DFT results

BiBr (space group P-1), Pb substituting for Bi (site 1 of 4), 1 in 16 by PBEsol+D3(BJ) (remark: doubtful: it relaxed to a cell whose proportions differ from the given one's by over 8%) → net spin magnetisation per cell 0.000 Bohr magnetons, maximum local spin moment 0.000 Bohr magnetons
cesium tin fluoride (space group No. 62) by DFT (PBEsol) (remark: doubtful: this method may have relaxed the cell to another structure than the given one) → lattice parameter a 6.751 Å, lattice constant b 4.509 Å, c 14.44 Å, density ρ 4.665 g cm⁻³, mean NN distance 2.283 Å, smallest interatomic separation 2.052 Å
AuPd3Ca2Si4 (space group No. 115), neutral vacancy on the Pd sublattice (site 1 of 3), 40 atoms/cell by r2SCAN+SOC → density of states within about 0.4 eV of the Fermi energy 0.440 states/eV per atom
ZnCa2NAs (010) (space group No. 11), 7.6-Å-thick slab by DFT (r2SCAN) → ionization potential 3.90 eV
Ga3Al3P5As (space group P2), neutral P vacancy (site 2 of 3), 24-atom cell, from the pure elements by DFT (LDA) (remark: doubtful: it includes the strain energy of another functional's geometry) → E_form 3.80 eV
PtCu3 (space group R-3m), (11-20) surface, 5.3 Å film by DFT (PBEsol) (remark: doubtful: the k-mesh, or the interpolation on it, may be too coarse) → density of states within about 0.2 eV of the Fermi energy 0.385 states/eV per atom
NpAsS (space group No. 129), neutral H interstitial, 24-atom supercell, referenced to the pure elements by DFT (LDA) (remark: doubtful: it includes the strain energy of another functional's geometry) → E_form 0.73 eV
Sc2La2Sb2P (100) (space group No. 139), 9.6-Å-thick slab by DFT (r2SCAN) → mean NN distance 2.745 Å, vertical distance between the film's topmost and bottommost nuclei 8.027 Å, smallest interatomic separation 2.424 Å